First-principles data

Crystal; Symmetry; Case; Method; Result
ordered Cd₀.₇₅Zn₀.₂₅O; Pmn2₁; CB electrons; HSE06+SOC; "S (900 K, doping 1e+18 cm⁻³) -425 μV K⁻¹; S (900 K, doping 1e+19 cm⁻³) -234 μV K⁻¹; S (900 K, doping 1e+20 cm⁻³) -88 μV K⁻¹"
NaZnSiO₃(OH); P2₁2₁2₁; hole transport; r2SCAN+SOC; "S (900 K, doping 1e+18 cm⁻³) 824 μV K⁻¹; S (900 K, doping 1e+19 cm⁻³) 626 μV K⁻¹; S (900 K, doping 1e+20 cm⁻³) 428 μV K⁻¹; S (900 K, doping 1e+21 cm⁻³) 230 μV K⁻¹"